DFT results

DFT-r2SCAN predicts that the Hf2V3Co (20-25) surface (R-3m, rhombohedral) (non-spin-polarized) has a surface energy σ of 2.84 J/m2. DFT-r2SCAN gives the Zn8In7BP8S8 (-412) surface (P1, triclinic) a surface energy σ of 0.60 J/m2. DFT-r2SCAN gives a (201)-oriented surface of lautite (CuAsS) (Pnma, orthorhombic) a surface energy σ of 0.46 J/m2. DFT-PBEsol gives the (102) surface of KSrTa2O6 (P4/mmm) a surface energy σ of 1.32 J/m2. DFT-r2SCAN predicts that the Ag8Zn4Sc3NbF28 (01-1) surface (P1, triclinic) (remark: perhaps lowered by a distortion) has a surface energy σ of 0.35 J/m2. DFT-r2SCAN gives the (01-12) surface of Mg3SeS2 (P-3m1) a surface energy σ of 0.45 J/m2. DFT-r2SCAN gives the LaCoAl4 (102) surface (Pmma, orthorhombic) (non-spin-polarized) a surface energy σ of 1.41 J/m2. DFT-r2SCAN gives the (211) surface of Bi2Os2O7 (Fd-3m) a surface energy σ of 0.99 J/m2. DFT-r2SCAN predicts that the Pr2Co2Al (001) surface (Immm, orthorhombic) has a surface energy σ of 0.79 J/m2. DFT-r2SCAN gives the Co3In2 (10-11) surface (R-3m, rhombohedral) a surface energy σ of 1.11 J/m2. DFT-r2SCAN predicts that the CaHg3Sn (001) surface (I4mm, tetragonal) has a surface energy σ of 0.28 J/m2. DFT-r2SCAN predicts that the L12 Ni3In (211) surface has a surface energy σ of 1.72 J/m2. DFT-r2SCAN gives the Rh3Sn2 (0001) surface (P-3m1, trigonal) a surface energy σ of 1.23 J/m2. DFT-r2SCAN gives the Cr3Ir7 (201) surface (C2/m, monoclinic) a surface energy σ of 3.15 J/m2. DFT-r2SCAN predicts that the (11-20) surface of Mn3Fe2 (R-3m) has a surface energy σ of 1.77 J/m2. r2SCAN+rVV10 predicts that the (10-2) surface of CaAl(HPO4)(PO4)·2H2O (P21) has a surface energy σ of 0.63 J/m2. DFT-r2SCAN gives the YCo3Ni2 (11-20) surface (P6/mmm, hexagonal) a surface energy σ of 2.01 J/m2. DFT-r2SCAN gives the Ta2NbOs (110) surface (Fm-3m, cubic) a surface energy σ of 2.84 J/m2. DFT-r2SCAN gives the (110) surface of NbSi (Pnma) a surface energy σ of 1.67 J/m2. r2SCAN+rVV10 predicts that the CsAgZrTe3 (131) surface (Cmcm, orthorhombic) has a surface energy σ of 0.42 J/m2. DFT-r2SCAN gives a (10-1)-oriented surface of dolerophanite (copper oxysulfate) a surface energy σ of 0.29 J/m2. DFT-r2SCAN gives the (011) surface of Ag3InF6 (P21/c) a surface energy σ of 0.39 J/m2. r2SCAN+rVV10 predicts that the Ba2ZrO3 (100) surface (Immm, orthorhombic) has a surface energy σ of 0.84 J/m2. DFT-r2SCAN predicts that the (101) surface of ScRh4Si2 (Pnma) has a surface energy σ of 2.20 J/m2.